Simulation summary

gas-phase reaction MoCp2 + SiH3OH → MoH(OSiH3)Cp2, second reactant: a molecular model of a lone silanol, in its smallest model; surface modeled: silica; ωB97X-D3(BJ); activation entropy ΔS‡ at 298 K and 1 bar (triplet pathway, relative to isolated reactants): -163.8 J/(mol K); ΔE_ZPE (triplet TS minus separated reactants): -2.4 kJ mol⁻¹
gas-phase reaction HfCl4 + Si(OH)(CH3)(OSiH3)2 → Hf(OSi(CH3)(OSiH3)2)Cl3 + HCl, second reactant: a molecular model of a silanol beside a methyl; surface modeled: a low-k organosilicate; ωB97X-D3(BJ) (remark: another of the model's groups binds in the highest saddle, which may lie too low); activation entropy at 298 K and 1 bar relative to the separated reactants on the singlet surface: -211.6 J/(mol K); ΔE_ZPE (singlet TS minus separated reactants): -4.9 kJ mol⁻¹
vapor-phase ligand metathesis of ZrCl4 with Si2H6 giving ZrHCl3 and SiH3SiH2Cl; ωB97X-D3(BJ); activation entropy at 298 K and 1 bar relative to the separated reactants on the singlet surface: -161.6 J/(mol K); ΔE_ZPE (singlet TS minus separated reactants): 6.4 kJ mol⁻¹
homogeneous gas-phase protolytic reaction between SiH(CH3)3 and HI producing SiI(CH3)3 and H2; ωB97X-D3(BJ); activation entropy at 298 K and 1 bar relative to the separated reactants on the singlet surface: -139.8 J/(mol K); ΔE_ZPE (singlet TS minus separated reactants): 6.6 kJ mol⁻¹
gas-phase addition reaction of MoO2Cl2 with H2 giving Mo(OH)2Cl2; ωB97X-D3(BJ); activation entropy at 298 K and 1 bar relative to the separated reactants on the singlet surface: -126.8 J/(mol K); ΔE_ZPE (singlet TS minus separated reactants): 8.2 kJ mol⁻¹
gas-phase abstraction Ru(cymene)(chd) + H → Ru(cyclo[C(CH(CH3)2)CHCHC(CH2)CHCH])(chd) + H2, chd: 1,3-cyclohexadiene, cymene: p-cymene; ωB97X-D3(BJ); ΔS‡ (298 K, 1 bar, doublet path, vs. separated reactants): -96.5 J/(mol K); ZPE correction to the doublet barrier height measured from the isolated reactants: -6.8 kJ mol⁻¹
gas-phase protolysis MoO2Br2 + (CH3)3CNH2 → MoO2((CH3)3CNH)Br + HBr; ωB97X-D3(BJ); activation entropy at 298 K and 1 bar relative to the separated reactants on the singlet surface: -177.1 J/(mol K); ΔE_ZPE (singlet TS minus separated reactants): -11.6 kJ mol⁻¹
the gas-phase protolysis Rh(C2H4)2(acac) + HCOOH → Rh(C2H4)2(HCOO) + Hacac, Hacac: acetylacetone (enol), acac: acetylacetonate; ωB97X-D3(BJ); activation entropy at 298 K and 1 bar relative to the separated reactants on the singlet surface: -167.1 J/(mol K); ΔE_ZPE (singlet TS minus separated reactants): -7.6 kJ mol⁻¹